DFT results

* ScCuGe$_2$ (P4/nmm), (001) slab: r²SCAN (remark: on the Sc side of (001), nearest to Sc) final-state energy for NH$_3$ dissociation onto adjacent sites (r2SCAN) -0.74 eV